Computed values

| formula | symmetry | functional | remark | mixing enthalpy with respect to P4mm Co2NiCuAl4 and P4mm Pt2NiCuAl4 [meV per atom] |
|---|---|---|---|---|
| Co3PtNi2Cu2Al8 | No. 107 | GAM | doubtful: it includes the strain energy of another functional's geometry | -4.706 |
| CoPtNiCuAl4 | No. 107 | GAM | doubtful: it includes the strain energy of another functional's geometry | 2.861 |